{"formula": "Fe4Hf4Ge7", "sg": "I4/mmm, no. 139", "xc": "r²SCAN", "modulus of elasticity in shear [GPa]": 90, "modulus of elasticity [GPa]": 223}
{"formula": "Ni15HfGe4", "sg": "P4/mmm, no. 123", "xc": "r²SCAN", "modulus of elasticity in shear [GPa]": 96, "modulus of elasticity [GPa]": 249}
{"formula": "Sc3Ni2Ir", "sg": "P-3m1", "xc": "r2SCAN+rVV10", "modulus of elasticity in shear [GPa]": 56, "modulus of elasticity [GPa]": 147}
{"formula": "Cu2MoO7Se", "sg": "P21/c, no. 14", "xc": "r2SCAN+U+rVV10", "modulus of elasticity in shear [GPa]": 27, "modulus of elasticity [GPa]": 71}
{"formula": "Al3Ir", "sg": "P63/mmc, no. 194", "xc": "r²SCAN", "modulus of elasticity in shear [GPa]": 63, "modulus of elasticity [GPa]": 168}
{"formula": "TaS", "sg": "P-6m2, no. 187", "xc": "r²SCAN", "modulus of elasticity in shear [GPa]": 104, "modulus of elasticity [GPa]": 269}
{"formula": "Sc2RuSi2", "sg": "C2/m", "xc": "PBEsol", "modulus of elasticity in shear [GPa]": 73, "modulus of elasticity [GPa]": 184}
{"formula": "Co8Fe", "sg": "I4/mmm, no. 139", "xc": "r²SCAN", "modulus of elasticity in shear [GPa]": 82, "modulus of elasticity [GPa]": 216}
{"formula": "Tc2Si", "sg": "I4/mmm, no. 139", "xc": "r²SCAN", "modulus of elasticity in shear [GPa]": 152, "modulus of elasticity [GPa]": 389}
{"formula": "MgNi2O4", "sg": "I41/amd", "xc": "r2SCAN+U+rVV10", "modulus of elasticity in shear [GPa]": 63, "modulus of elasticity [GPa]": 169}
{"formula": "FeNi7Mg24O32", "sg": "Pm-3m, no. 221", "xc": "r2SCAN+U", "modulus of elasticity in shear [GPa]": 128, "modulus of elasticity [GPa]": 309}
{"formula": "Ga2Sc5Sb", "sg": "I4/mcm, no. 140", "xc": "r²SCAN", "modulus of elasticity in shear [GPa]": 44, "modulus of elasticity [GPa]": 111}